Simulation summary

Calculations on RuOF2 (Cmc21) with r²SCAN+rVV10 yield a formation energy from the elements of -1.67 eV/atom. Calculations on InBaO2F (P-6m2) with DFT-HSE06 yield a theoretical bandgap of 3.50 eV.